Calculated properties

Crystal	System	Method	Zero-point correction to the activation barrier [eV]	Zero-point correction to the reaction energy (to the separated products) [eV]
Si(111), with one H on each top Si atom	etch step (*Si)Ge(OH)3 → *Si(OH) + Ge(OH)2(g) (Ge(OH)2 leaving), 1.15 nm² cell	r²SCAN+rVV10	-0.02	-0.02